Simulation summary

Calculations on Mg2SnGeN4 (space group Pmn21) (300 K) with r²SCAN yield a median heat-carrier MFP of 390 nm, a median group velocity vg of the heat carriers of 3.8 km s⁻¹ and a median lifetime of heat-carrying phonons of 81 ps.
Calculations on Ag6TeO6 (space group R-3) (300 K) with r²SCAN yield a median heat-carrier MFP of 1.6 nm, a median group velocity vg of the heat carriers of 1.7 km s⁻¹ and a median lifetime of heat-carrying phonons of 0.99 ps.
With r²SCAN, we obtain for alpha-rhombohedral B (600 K) a median heat-carrier MFP of 58 nm, a median group velocity vg of the heat carriers of 8.4 km s⁻¹ and a median lifetime of heat-carrying phonons of 6.4 ps.
Calculations on CaRu2O6 (space group Pnma) (300 K) with r²SCAN yield a median heat-carrier MFP of 33 nm, a median group velocity vg of the heat carriers of 3.4 km s⁻¹ and a median lifetime of heat-carrying phonons of 8.9 ps.
Calculations on La3CuO2S3 (space group Pnma) (300 K) with r²SCAN yield a median heat-carrier MFP of 37 nm, a median group velocity vg of the heat carriers of 2.4 km s⁻¹ and a median lifetime of heat-carrying phonons of 12 ps.
Calculations on Nd3BeCrS7 (space group P63) (300 K) with r²SCAN yield a median heat-carrier MFP of 54 nm, a median group velocity vg of the heat carriers of 2.4 km s⁻¹ and a median lifetime of heat-carrying phonons of 17 ps.
With r²SCAN, we obtain for Mg2MnAl3S8 (space group R-3m) (300 K) a median heat-carrier MFP of 48 nm, a median group velocity vg of the heat carriers of 3.8 km s⁻¹ and a median lifetime of heat-carrying phonons of 11 ps.
With r²SCAN, we obtain for AlAsO4 (space group P3121) (300 K) a median heat-carrier MFP of 28 nm, a median group velocity vg of the heat carriers of 2.9 km s⁻¹ and a median lifetime of heat-carrying phonons of 11 ps.
Calculations on columbite-type ZnV2O6 (300 K) with r²SCAN yield a median heat-carrier MFP of 13 nm, a median group velocity vg of the heat carriers of 3.4 km s⁻¹ and a median lifetime of heat-carrying phonons of 3.4 ps.
Calculations on zircon-type LuVO4 (space group I41/amd) (300 K) with r²SCAN yield a median heat-carrier MFP of 28 nm, a median group velocity vg of the heat carriers of 2.8 km s⁻¹ and a median lifetime of heat-carrying phonons of 8.5 ps.
With r2SCAN+rVV10, we obtain for alpha-MoTe2 (600 K) a median heat-carrier MFP of 47 nm, a median group velocity vg of the heat carriers of 2.2 km s⁻¹ and a median lifetime of heat-carrying phonons of 17 ps.
Calculations on NaErO2 (space group C2/c) (300 K) with r²SCAN yield a median heat-carrier MFP of 45 nm, a median group velocity vg of the heat carriers of 3.0 km s⁻¹ and a median lifetime of heat-carrying phonons of 16 ps.
With r²SCAN, we obtain for SrHfTeO6 (space group P-31c) (300 K) a median heat-carrier MFP of 33 nm, a median group velocity vg of the heat carriers of 2.4 km s⁻¹ and a median lifetime of heat-carrying phonons of 12 ps.
Calculations on NdTaO4 (space group P2/c) (at 300 K) with r²SCAN yield a median heat-carrier MFP of 37 nm, a median group velocity vg of the heat carriers of 2.8 km s⁻¹ and a median lifetime of heat-carrying phonons of 12 ps.
With r2SCAN+rVV10, we obtain for Cs2MnTiSe4 (space group Fddd) (at 300 K) a median heat-carrier MFP of 4.6 nm, a median group velocity vg of the heat carriers of 1.5 km s⁻¹ and a median lifetime of heat-carrying phonons of 3.6 ps.
Calculations on BaFe2(P2O7)2 (space group C2/c) (at 300 K) with r2SCAN+U yield a median heat-carrier MFP of 5.2 nm, a median group velocity vg of the heat carriers of 2.3 km s⁻¹ and a median lifetime of heat-carrying phonons of 2.4 ps.
Calculations on Sr3CaS4 (space group Cmmm) (300 K) with r2SCAN+rVV10 yield a median heat-carrier MFP of 59 nm, a median group velocity vg of the heat carriers of 2.7 km s⁻¹ and a median lifetime of heat-carrying phonons of 20 ps.
Calculations on CdAs2 (space group P41212) (at 600 K) with r2SCAN+rVV10 yield a median heat-carrier MFP of 84 nm, a median group velocity vg of the heat carriers of 1.9 km s⁻¹ and a median lifetime of heat-carrying phonons of 29 ps.
Calculations on Ca2GaTaO6 (space group P21/c) (300 K) with r²SCAN yield a median heat-carrier MFP of 32 nm, a median group velocity vg of the heat carriers of 3.4 km s⁻¹ and a median lifetime of heat-carrying phonons of 8.0 ps.
With r2SCAN+rVV10, we obtain for SrMg5Bi4 (space group P-3m1) (300 K) a median heat-carrier MFP of 11 nm, a median group velocity vg of the heat carriers of 1.5 km s⁻¹ and a median lifetime of heat-carrying phonons of 8.4 ps.
With r2SCAN+U, we obtain for Li2MnSiO4 (space group Pc) (300 K) a median heat-carrier MFP of 56 nm, a median group velocity vg of the heat carriers of 3.4 km s⁻¹ and a median lifetime of heat-carrying phonons of 14 ps.
With r²SCAN, we obtain for half-Heusler ZrCoSb (600 K) a median heat-carrier MFP of 20 nm, a median group velocity vg of the heat carriers of 2.9 km s⁻¹ and a median lifetime of heat-carrying phonons of 6.9 ps.
With r²SCAN, we obtain for Zn3V2O8 (space group Cmce) (300 K) a median heat-carrier MFP of 31 nm, a median group velocity vg of the heat carriers of 3.2 km s⁻¹ and a median lifetime of heat-carrying phonons of 7.4 ps.
With r2SCAN+rVV10, we obtain for GePS (space group Pnna) (300 K) a median heat-carrier MFP of 70 nm, a median group velocity vg of the heat carriers of 2.6 km s⁻¹ and a median lifetime of heat-carrying phonons of 24 ps.